Calculated properties

Calculations on the reaction [C6H5S]* + Ru(tmm)(CO)3 → [C6H5S]Ru(tmm)(CO)2* + CO (Ru(tmm)(CO)3 = tricarbonyl(trimethylenemethane)ruthenium) at a full inhibitor layer of benzenethiol (bound by PhSH → C6H5S* + ½ H2; 2.8 per nm²), less one molecule per cell, on clean TiN (100) facet (simulation cell cross-section 1.78 nm²) with r2SCAN+rVV10 (remark: not checked against measurements; an unconfirmed saddle; its electronic state is in doubt) yield a ΔE‡ (from the adsorbed state) of 1.68 eV. Calculations on the reaction EtSH → SEt* + H* (by S-H scission; EtSH = ethanethiol) on pristine Ru(0001) (simulation cell cross-section 1.01 nm²) with optB88-vdW//r2SCAN+rVV10 (remark: r2SCAN+rVV10 missed its lab check on barriers) yield a ΔE‡ (from the adsorbed state) of 0.22 eV and an apparent activation energy relative to the separated reactants of -1.38 eV. Calculations on the reaction N-GaMe2* + H → N-GaMe(CH2)* + H2 (hydrogen abstraction by a radical; following N-H* + GaMe3 → N-GaMe2* + CH4; the grafted Ga is bonded to one N and one NH2 of the surface) on NH2- and H-covered GaN(10-10), each outermost Ga bearing one NH2 and each outermost N one H (periodic surface cell, 0.99 nm²) with rev-vdW-DF2//r2SCAN+rVV10 (remark: not checked against measurements) yield a transition-state energy relative to the adsorbed state of 0.23 eV, a TS energy vs. separated reactants of 0.02 eV, an energy barrier of the reverse surface reaction, from adsorbed products of 0.34 eV and an overall barrier height, largest energy difference between any state and a later, higher one, counting desorption of 0.23 eV. With ωB97M-V//r2SCAN+rVV10, we obtain for the reaction RuCp2 → Ru(C5H5)* + C5H5* (RuCp2 = bis(cyclopentadienyl)ruthenium) on amorphous Al2O3 with 7.2 OH/nm² (simulation cell cross-section 1.11 nm²) (remark: r2SCAN+rVV10 missed its lab check on barriers; a higher saddle may lie on the way; one patch of a glass that a learned potential made; the saddle covers only part of the step; the saddle may be that of another motion; the slab has a lower form) a ΔE‡ (from the adsorbed state) of 3.58 eV and an apparent activation energy relative to the separated reactants of 2.62 eV.